Al on C's site next to a vacancy of C in C [Fd-3m] (net spin 0 μB at charge +1 and 1 μB at charge 0) was studied in DD-r²SCAN (remark: such values missed their lab check), where its lattice relaxation energy in charge state +1, starting from the relaxed structure of charge state 0 equals 0.18 eV, its S$_{HR}$ in charge state +1, from the geometry of charge state 0 equals 2.5, its effective vibrational quantum ħΩ at charge +1 along the generalized coordinate Q between charge states +1 and 0 equals 72 meV, its lattice relaxation energy in charge state 0, starting from the relaxed structure of charge state +1 equals 0.18 eV, its S$_{HR}$ in charge state 0, from the geometry of charge state +1 equals 2.3 and its effective vibrational quantum ħΩ at charge 0 along the generalized coordinate Q between charge states +1 and 0 equals 77 meV.
Within PBE0-D3(BJ)//ωB97X-D3(BJ), the gas-phase dissociative ionization e⁻ + BMe2(SiMe3) → BMe(SiMe3) + CH3⁺ + 2 e⁻ (remark: not checked against measurements) is found to have a thermodynamic energy threshold E$_{thr}$ at 0 K of 14.12 eV.
Within rev-vdW-DF2, the band of the O-H stretch of weakly hydrogen-bonded OH bonded to Si (the higher in wavenumber of 2 such; 2 modes per cell) at the reacting site before the step O-SiMe3* + MoO2Cl2 → O-MoO2Cl* + SiMe3Cl (earlier: SiMe3(NMe2) binds at O-H and loses NMe2 as HNMe2) on α-cristobalite SiO$_{2}$(101) surface with 4.9 single silanol groups per nm² (1.6 nm² cell) is found to have a ⟨d⟩ of the stretching bonds of 0.977 Å.
The point defect Ti$_{\mathrm{Zn}}$ in zinc blende ZnSe [F$\bar{4}$3m, cubic] (net spin 1 μB at charge +1 and 2 μB at charge 0) was studied in DFT (r2SCAN) (remark: such values missed their lab check), where its emission FWHM at 0 K for electron capture in charge state +1 equals 0.18 eV and its free-to-bound emission linewidth at 0 K (hole capture in charge state 0) equals 0.18 eV.
The F$_{\mathrm{i}}$-Zn$_{\mathrm{Ga}}$ associate in α-gallium nitride (charge 0, C1 symmetry, local vibrational mode: the 2nd highest of 2, mainly a stretch of Zn-F, in a phonon gap) was studied in PBEsol at r²SCAN's lattice (remark: its lab check passed, but had no case like this; the structure may be metastable in r2SCAN), where its harmonic vibrational frequency (72-site supercell, single k-point) equals 389 cm^-1.
a free-standing Hf$_{0.5}$Zr$_{0.5}$O$_{2}$ slab (parent phase: polar orthorhombic Pca21, orientation: (011), cation layers: 8) (polar axis c, Hf and Zr in alternate planes, with 2 × (F⁻ added on the positive face and O replaced by F on the negative face) per 37 Å² cell) was studied in HSE06 on r²SCAN+rVV10 geometries (remark: not checked against measurements; it may have no barrier to the lower form; only metastable; the k-mesh can miss a band edge), where its depth of the bulk conduction band minimum below the vacuum level of the positive polar face equals 1.14 eV and its bulk-referenced electron affinity (negative polarization face) equals 0.88 eV.
hexagonal ZnO (P63mc) with Ti substituting for 6.25% of the Zn atoms (2.6×10²¹ cm⁻³) (periodic array of neutral dopants, at the undoped r2SCAN lattice, site symmetry m, no spin-orbit coupling) was studied in HSE06 on r²SCAN geometries (remark: this method missed its lab check; another form is close in energy, and other methods may prefer it), where its calculated energy gap change of the dopant-free host with an equal number of excess electrons in a homogeneous neutralizing background equals -0.273 eV, its optical gap widening in a charged cell of the undoped host with as many extra electrons and a uniform positive background equals 1.819 eV, its m*$_{opt}$ (undoped host + jellium, same electron concentration) equals 0.531 m_e and its bare plasma frequency ω$_{p}$ of the dopant-free host with equally many electrons in jellium equals 2.62 eV.
Within LAK ΔSCF on r²SCAN geometries, a Ti atom (bonded to 5 N at 1.99 to 2.16 Å and 1 F at 2.25 Å; bonded to the added F; in the electrode's outer plane against the amorphous HfO2) at F on O's site (2.1 Å into the amorphous HfO2 from the electrode's outer plane) in a stack of junction of amorphous HfO$_{2}$ and amorphous SiO$_{2}$ between TiN(001) slabs with its oxygen content raised by 1.7 atoms per square nanometer (remark: atoms' shifts narrowly missed their lab check; one small model of the interface; the stack has a lower, rebuilt form) is found to have a change in the same atom's Ti 2p binding energy on introducing the defect of -0.29 eV.
CO adsorbate on a clean GaSb(110) substrate (coverage 0.63 per nm², intact) was studied in r²SCAN+rVV10, where its surface distortion energy equals 0.06 eV, its energy cost of distorting the adsorbate from its free geometry to its adsorbed geometry equals 0.00 eV, its interaction energy of the deformed adsorbate and surface equals -0.58 eV, its nonlocal dispersion component of E$_{ads}$ equals -0.11 eV, its zero-point vibrational energy difference upon adsorption equals 0.05 eV and its maximum adsorbate vibrational wavenumber (harmonic approximation) equals 2123 cm^-1.
MoO$_{2}$I$_{2}$ on Zn-precovered Mo(110) (14.3 Zn/nm²) (1.12 nm² cell) was studied in rev-vdW-DF2 (remark: an adsorbed state may be short-lived; it may split as it lands), where its Bader charge on the adsorbate (net) equals -1.23 e, its adsorbate-induced work function change equals 0.22 eV and its wavenumber of the stiffest harmonic adsorbate mode equals 798 cm^-1.
the Σ3 (110) twist grain boundary in fcc Au was studied in DFT (r2SCAN) (remark: not checked against measurements), where its work of separation equals 1.72 J/m2.
An In atom (bonded to 6 O; 3.79 Å from the defect) at an O vacancy with one H 2.6 Å away (charge -1; as H on metal; the missing O was bonded to 1 In, 1 Ga and 2 Zn; the metals nearest to the vacant site are Ga at 1.6 Å, In at 1.7 Å, Zn at 2.2 Å, Zn at 2.3 Å and Zn at 3.6 Å) in amorphous In-Ga-Zn oxide (In:Ga:Zn = 2:1:1) was studied in HSE06 on r²SCAN geometries (remark: such values missed their lab check, which had only other elements; a learned potential made the glass; metals trap two of the electrons, and in HSE06 such forms are almost never as stable as charge +1), where its nuclear quadrupole interaction constant C_Q(¹¹⁵In) equals -165 MHz.
Within BEEF-vdW on rev-vdW-DF2 geometries, an ordered monolayer of the phosphonic acid C6H7O3P (R-PO(OH)2 → RPO3H* + H*, R = phenyl, H* on a surface anion) on clean rutile GeO$_{2}$ (110) surface (remark: not checked against measurements; sensitive to the slab's thickness; a small difference, which magnifies errors; at one density or more, not every molecule is bonded to the surface; at one density or more, protons moved, so the layer isn't quite the equation's product; at one density or more, a proton has passed between the heads, so the equation gives their average form) is found to have a differential reaction energy per molecule from 3.74 to 4.20 molecules/nm² (negative = favorable) of -0.2 eV.
A surface Zn atom (bonded to 3 O, and to N of the adsorbate; 1.2 Å below the adsorbate-free surface's top heavy atom; one of 2 alike) beside the adsorbed product of the step OH* + NH3 → NH2* + H2O on hydroxylated wz-ZnO(0001) (5.6 μ-OH nm⁻²) (coverage 0.92 per nm²) was studied in r²SCAN+rVV10 (remark: the slab has an unscreened polarization field; the product may have lower forms), where its length of the shortest zinc–oxygen bond equals 1.97 Å, its maximum Zn–O bond length equals 1.99 Å and its d(Zn–N_ads) equals 2.03 Å.
Within HISS, Ni on Ti's site in rutile TiO2 [P42/mnm] (net spin 1 μB at charge -1 and 2 μB at charge -2) (remark: depends on the cell's size; such barriers missed their lab check, and real ones can be far lower) is found to have a classical barrier for electron capture at charge state -1 (configuration-coordinate diagram) of 0.51 eV and an electron capture barrier from Marcus theory (initial charge state -1) of 0.62 eV.
an Al vacancy in the near-interface region of Si$_{3}$N$_{4}$ on polar-face Al$_{0.25}$Ga$_{0.75}$N (3.2 Å into the Al0.25Ga0.75N from interface 1, the metal face, (0001), of Al0.25Ga0.75N against Si3N4, at a site bonded to 4 N) was studied in HISS (remark: one site in one model; a nearby site is lower; a lower state of another sort isn't counted; the defect moves or rebonds away from this site; the same calculation in HSE06 missed its lab check), where its -2/-3 CTL relative to the Al$_{0.25}$Ga$_{0.75}$N VBM equals 2.78 eV.
wurtzite ZnO doped with 4.17% Co on the cation sites (stress-free, one quasi-random Zn46Co2O48 cell, uniform polarization reversal through the layered hexagonal structure) was studied in DFT (LDA) (remark: not checked against measurements; a structure has almost no gap, so the k-mesh may be too coarse), where its energy barrier to polarisation reversal, ΔE$_{b}$ equals 123.2 meV per formula unit and its E$_{reversed}$ − E$_{initial}$ (dopants fixed in place) equals 0.0 meV per formula unit.
Within hybrid DFT (HSE06), the Si$_{\mathrm{Hf}}$-Nb$_{\mathrm{Hf}}$ associate in monoclinic hafnium oxide (charge 0, spin 1/2, about C1 symmetry, nucleus: Nb with 7 O at 2.01 to 2.27 Å, part of the defect and with the most spin) is found to have a N↑ − N↓ in the atom's Voronoi cell of 0.768 electrons, a s-orbital spin population in the atom's PAW sphere of 0.005 electrons, a l = 1 component of the spin population in the atom's PAW sphere of 0.007 electrons and a d-orbital spin population in the atom's PAW sphere of 0.749 electrons.
Within HISS, C on O's site in hexagonal La2O3 [P-3m1] (net spin 2 μB at charge 0 and 1 μB at charge -1) (remark: such values missed their lab check) is found to have an emission FWHM at 0 K for electron capture in charge state 0 of 0.42 eV.
the gas-phase protolysis Ti(CH3)2Cp2 + HCl → Ti(CH3)2CpCl + CpH was studied in transition-state theory with Eckart tunneling on ωB97M-V//ωB97X-D3(BJ) (remark: this method missed its lab check on rates; a lower saddle may exist), where its common logarithm of the high-pressure limiting rate coefficient in cm³ molecule⁻¹ s⁻¹ at 100 °C equals -32.8, its common logarithm of the high-pressure limiting rate coefficient in cm³ molecule⁻¹ s⁻¹ at 200 °C equals -28.6, its common logarithm of the high-pressure limiting rate coefficient in cm³ molecule⁻¹ s⁻¹ at 300 °C equals -25.9 and its common logarithm of the high-pressure limiting rate coefficient in cm³ molecule⁻¹ s⁻¹ at 400 °C equals -23.9.
Interstitial H in cubic Sc2O3 [Ia-3] (in the lowest form on its migration path) was studied in DFT (PBEsol) (remark: a rival form or path lies close; not checked against measurements), where its minimum eigenvalue of the elastic dipole tensor P(q = -1), electron chemical potential at the VBM (positive for a defect that expands the host) equals 2.1 eV, its intermediate principal value of the elastic dipole tensor (positive = expansive) for charge state -1, Fermi level at the VBM equals 4.5 eV and its largest principal value of the elastic dipole tensor in charge state -1 with the Fermi level at the VBM (positive for lattice expansion) equals 4.5 eV.
O segregated to the coincidence interface between Mo(110) and N-terminated wurtzite AlN(000$\bar{1}$) (most stable interstitial site that displaces no host atom, one solute atom per 0.84 nm², matched at 6:5 surface cells, rotated by 19.5°, AlN strained by 1.4% and -0.6%) was studied in DFT (r2SCAN) (remark: not checked against measurements; an idealized interface, with no sites tried inside the AlN; a lower, rearranged form isn't counted), where its impurity segregation energy, bulk Mo interstitial site as zero (negative = exothermic segregation) equals -2.23 eV.
Within HSE06-D3(BJ) on r²SCAN+rVV10 geometries, one Se atom on freestanding h-BN monolayer with a 6-atom vacancy cluster (one hexagon) (where it lands) is found to have a calculated E$_{gap}$(Γ) for a sheet supercell of 66 atoms of 3.22 eV.
Within hybrid DFT (HSE06), the V$_{\mathrm{Al}}$-S$_{\mathrm{N}}$ associate in w-aluminum nitride (charge +1, spin 3/2, about Cs symmetry, nucleus: S with 3 Al at 2.26 to 2.30 Å, part of the defect, 2.93 Å from the atom with the most spin) (remark: the ground state is unsure; the isotropic part lacks core polarization) is found to have a ³³S A-tensor eigenvalue with the smallest absolute value of 29.7 MHz, a ³³S HFC tensor principal component (intermediate in magnitude) of 29.9 MHz and a ³³S A-tensor eigenvalue with the largest absolute value of 40.2 MHz.
Pd solute at the fcc Cu Σ5 (001) twist grain boundary (substituting on the most compressed Cu site, one solute atom per 0.64 nm²) was studied in DFT (r2SCAN) (remark: this method missed its lab check), where its segregation energy relative to a substitutional site in bulk Cu (negative = favorable segregation) equals 0.05 eV.
An O atom (neighbours In at 2.10 Å (which has 6 O), In at 2.24 Å (6 O), In at 2.31 Å (6 O), In at 2.31 Å (6 O)) in amorphous form of In$_{2}$O$_{3}$ (defect-free, quenched sample 5, 1 eV broadening, energy scale calibrated to ZnO's measured peak) was studied in LAK with a full core hole on r²SCAN geometries (remark: such values missed their lab check; a learned potential made the glass), where its X-ray absorption onset E$_{onset}$ at the O K edge (0.25 Mb criterion) equals 531.54 eV, its E$_{centroid}$ (O K-edge XAS, 528–548 eV) equals 538.03 eV, its O K-edge XAS peak position (1st of 2 peaks) equals 533.7 eV and its hν at the 2nd of 2 O K-edge absorption maxima equals 536.7 eV.
Within HSE06 ΔSCF on r²SCAN+rVV10 geometries, a Si atom (in SiH3; bonded to 3 H, and to O of the surface) of the adsorbed product of the step O-H* + SiH3(NiPr2) → O-SiH3* + HNiPr2 on hydroxylated rutile SnO2(110), with 4.7 terminal OH and 4.7 bridging OH per nm² (coverage 0.78 per nm²) (remark: not checked against measurements; the product may have lower forms) is found to have a Si 2p3/2 binding energy shift relative to Si bonded to 3 H and N in gas-phase SiH$_{3}$(NiPr$_{2}$) of -0.28 eV.
the reaction Cu(hfac)(cod)* → Cu(CF3C(O)CC(CF3)O)(cod)* + H* on Al-terminated θ-CuAl2(001) precovered with 3.8 C2H5 per nm² (1.83 nm² cell, cod: 1,5-cyclooctadiene, hfac: hexafluoroacetylacetonate) was studied in rev-vdW-DF2 (remark: this method missed its lab check on clean surfaces' barriers; the surface itself rearranges; the layer rearranges into a higher form than its reference, and a lower one may exist; it binds differently on the clean surface), where its difference in gas-referenced transition-state energy between the covered and clean surfaces (covered − clean) equals 1.19 eV.
Within LAK with a full core hole on r²SCAN geometries, an O atom (neighbours In at 2.05 Å (which has 6 O), In at 2.05 Å (6 O), In at 2.11 Å (6 O)) in amorphous In-Ga-Zn oxide (In:Ga:Zn = 3:1:1) (defect-free, quenched sample 7, 1 eV broadening, energy scale calibrated to ZnO's measured peak) (remark: not checked against measurements; a learned potential made the glass) is found to have an O K-edge XANES peak height (absolute cross section, peak 1 of 2) of 0.98 Mb and an absolute height of the 2nd of 2 peaks in the oxygen K-edge absorption spectrum of 0.75 Mb.
Within BEEF-vdW on rev-vdW-DF2 geometries, an ordered monolayer of the thiol C11H24OS (R-SH → RS* + H*, R = 11-hydroxyundecyl, H* on a surface anion) on bare m-ZrO$_{2}$($\bar{1}$11) surface (4.51 molecules per nm², 2 per cell) (remark: this kind of calculation missed its lab check; such changes were mostly too negative; protons moved, so the layer isn't quite the equation's product) is found to have a Φ$_{coated}$ − Φ$_{uncoated}$ (step in E$_{vac}$ at zero band bending) of 0.13 eV.
Within DFT (r2SCAN), Si$_{\mathrm{i}}$ diffusion in cubic W (tungsten) [Pm$\bar{3}$n, cubic] is found to have a Bader charge on Si at the saddle point of 0.09 e, a Si magnetic moment at the saddle point of 0 Bohr magnetons, a relaxation volume ΔV$_{rel}$ at the transition state of 18.0 Å3 and a shortest Si-W interatomic distance at the saddle point of 2.19 Å.
The V$_{\mathrm{O}}$-C$_{\mathrm{O}}$ associate in sapphire (alumina) (net spin 1 μB at charge -1 and 0 μB at charge -2, in a metastable form at charge -1) was studied in hybrid DFT (HSE06) (remark: such values missed their lab check), where its emission FWHM at 0 K for electron capture in charge state -1 equals 0.74 eV and its free-to-bound emission linewidth at 0 K (hole capture in charge state -2) equals 0.70 eV.